Computed values

NiCuAl [P3m1], neutral Ni-on-Al antisite, 27-atom cell, from the pure elements by vdW-DF-C09 (remark: doubtful: it includes the strain energy of another functional's geometry) → formation energy -0.58 eV
VFe2Al [Fm-3m], neutral V-on-Fe antisite, 32-atom cell, from the pure elements by PBEsol → formation energy 1.37 eV
Ti2SeS [Imm2], neutral H interstitial defect (H(i)), 32-site supercell, all Δμ = 0 relative to the elemental phases by MACE-MPA-0 (machine-learned potential) → formation energy -0.32 eV
In2PAs [P-4m2], neutral In-on-As antisite, 32-atom cell, from the pure elements by PBE → formation energy 2.14 eV
AgInI4 [P2/m], neutral I vacancy (next to 1 Ag and 2 In), 24-atom cell, from the pure elements by vdW-DF-cx (remark: doubtful: it includes the strain energy of another functional's geometry) → formation energy 2.43 eV
digold trioxide (Au2O3) [Fdd2], neutral O vacancy (VO) (2-fold site), 30-atom simulation cell, Au-rich chemical potentials by r²SCAN → formation energy 0.65 eV
NaCu2 [Fd-3m], neutral Na vacancy, 48-atom cell, Cu-rich by r²SCAN (remark: doubtful) → formation energy 1.44 eV
KLaHf2O6 [I-42m], neutral La-on-Hf antisite, 40-atom cell, from the pure elements by PBEsol → formation energy 4.90 eV
InTe [I4/mcm], neutral In vacancy (4-fold site), 32-atom cell, In-rich by PBEsol → formation energy 1.61 eV
B3 zinc(II) oxide, neutral O vacancy (VO), 32-atom simulation cell, O-rich chemical potentials by PBE → formation energy 3.68 eV
Ta2HfC3 [P-3m1], neutral Hf vacancy (VHf), 24-site supercell, all Δμ = 0 relative to the elemental phases by MACE-MPA-0 (machine-learned potential) → formation energy 5.88 eV
SiGe [Pmc21], neutral Si vacancy (next to 3 Ge and 1 Si), 24-atom cell, Ge-rich by PBE → formation energy 2.66 eV
Ga2Y [P6/mmm], neutral Y vacancy (VY), 24-atom simulation cell, Y-rich chemical potentials by LDA (remark: doubtful: it includes the strain energy of another functional's geometry) → formation energy 4.07 eV
Bi5SbSeTe5 [P3m1], neutral Bi vacancy (VBi) (site 1 of 5), 36-site supercell, all Δμ = 0 relative to the elemental phases by PBE+D3 (remark: doubtful: it includes the strain energy of another functional's geometry) → formation energy 1.50 eV
Pt2Mo-type Ni2V [Immm], neutral vanadium on the Ni site, 27-atom simulation cell, Ni-rich chemical potentials by PET-OMat-S (machine-learned potential) → formation energy 1.52 eV
PtIrGeSi [Pmc21], neutral N interstitial defect (N(i)), 32-site supercell, all Δμ = 0 relative to the elemental phases by TPSS (remark: doubtful: it includes the strain energy of another functional's geometry) → formation energy 2.76 eV
Al5PAs2Sb2 [Cm], neutral Al vacancy (VAl) (next to 1 As, 1 P and 2 Sb), 30-site supercell, all Δμ = 0 relative to the elemental phases by LDA (remark: doubtful: it includes the strain energy of another functional's geometry) → formation energy 3.47 eV
GaBe3 [P-6m2], neutral Be on the Ga site (BeGa), 48-atom simulation cell, Be-rich chemical potentials by PET-OMat-S (machine-learned potential) → formation energy 0.58 eV
ferroelectric LiTaO3 [R3c], neutral Li interstitial, 40-atom cell, from the pure elements by PBEsol → formation energy -0.28 eV
spinel zinc gallate, neutral Zn vacancy (VZn), 28-site supercell, all Δμ = 0 relative to the elemental phases by PBE (remark: doubtful: it includes the strain energy of another functional's geometry) → formation energy 6.24 eV
Al8Co4Hf [C2/m], neutral Co vacancy (VCo), 26-site supercell, all Δμ = 0 relative to the elemental phases by WC (remark: doubtful: it includes the strain energy of another functional's geometry) → formation energy 1.85 eV
GeSb2S4, neutral Ge vacancy (VGe) in a sheet, 28-site supercell, all Δμ = 0 relative to the elemental phases by MACE-MPA-0 (machine-learned potential) (remark: doubtful: it includes the strain energy of another functional's geometry) → formation energy 0.60 eV
spinel iron chromium sulfide [Fd-3m], neutral native S interstitial (S(i)), 28-site supercell, all Δμ = 0 relative to the elemental phases by r²SCAN → formation energy 1.95 eV
Ba2Mg [I4/mcm], neutral Ba vacancy, 24-atom cell, Ba-rich by PBEsol → formation energy 0.95 eV